Calculated properties

Within r2SCAN+rVV10, a free-standing (101) film of 6 cation layers cut from tetragonal (P42/nmc) ZrO2 (indexed on a 3.6 × 3.6 × 5.2 Å cell, bare, doped with 1 Hf for Zr per 45 Å² cell, dopants in the outermost cation layer) (remark: this method missed its lab check) is found to have a segregation energy from the film's middle (negative if favorable) of 0.112 eV per Hf.